Computed values

At the DFT-HSE06 level, GaVF₃ (space group Pm-3m) shows a magnetization M of 0.00 μB per atom.